Computed values

Q: What does LDA give for BaCaGe (space group Pnma)?
A: The calculated VBM–CBM gap is 0.17 eV.

Task: estimate the r²SCAN+SOC result for the (100) surface of SrAuBi2 (space group P4/nmm) (7.1 Å film).
Answer: calculated VBM–CBM gap 0.00 eV

Task: estimate the HSE06 result for Cu4Al2InGaO8 (space group C2/m).
Answer: calculated VBM–CBM gap 2.73 eV

Task: estimate the LDA result for a (10-10)-oriented slab of MgSc3In2 (about 9 Å thick ({211} on the underlying cubic axes)).
Answer: density of states within about 0.2 eV of the Fermi energy 1.116 states/eV per atom

Q: What does r²SCAN give for the (11-20) surface of KLiMnCl6 (space group P312) (12.5 Å film) (remark: doubtful: the cell's symmetry or starting geometry may have kept it from a lower structure)?
A: The maximum local spin moment is 3.015 Bohr magnetons.

Task: estimate the PBEsol result for the point defect S_Sb in InSb-I (1 in 16).
Answer: calculated electronic gap between occupied and empty levels 0.000 eV

Q: What does r²SCAN+SOC give for the point defect Sb_Bi in Pd6ZnBi (space group P4/mmm, no. 123) (1 in 4) (remark: doubtful: it includes the strain energy of another functional's geometry)?
A: The energy of substitution is -0.76 eV.

Task: estimate the SOGGA result for Ca2CuS3 (space group C2/m, no. 12).
Answer: density of states within about 0.4 eV of the Fermi energy 0.140 states/eV per atom

Task: estimate the PBEsol result for Sc4Pt2Ag (space group R-3m, no. 166).
Answer: volume 19.5 A^3/atom

Q: What does r²SCAN give for the point defect Pt_Ni in Pd3Ni (space group I4/mmm, no. 139) (1 in 8) (remark: doubtful: the cells may be in different spin or electronic states, so their differences needn't come from the stated change)?
A: The density of states within about 0.4 eV of the Fermi energy is 1.131 states/eV per atom, the spin polarization P close to the Fermi level is -47.86 %, the net spin magnetisation per cell is 14.42 Bohr magnetons and the maximum local spin moment is 1.191 Bohr magnetons.

Task: estimate the PET-OMat-S (machine-learned potential) result for Ag2InBSe4 (space group I-4, no. 82).
Answer: bulk elastic modulus 54 GPa

Q: What does r²SCAN give for MgTaNi2 (space group P4/mmm, no. 123)?
A: The calculated VBM–CBM gap is 0.00 eV.

Task: estimate the PBEsol+D3(BJ) result for the (11-20) face of LiBeAs (space group P6_3mc, no. 186) (5.8 Å film).
Answer: VBM depth below vacuum 4.39 eV

Task: estimate the HSE06 result for the point defect In_Hg in MgHgZn2S4 (space group I-42m, no. 121) (1 in 4) (remark: doubtful: it includes the strain energy of another functional's geometry).
Answer: energy of substitution 0.52 eV

Q: What does r²SCAN give for Cr3Pd7 (space group C2/m, no. 12) (remark: not the ground state)?
A: The enthalpy of formation is -0.12 eV atom⁻¹.

Task: estimate the r²SCAN result for a (010)-oriented slab of La5RuSn2 (about 12 Å thick (on the ordered crystal's own axes), with Lu for the outermost La).
Answer: E_vac − E_F 3.35 eV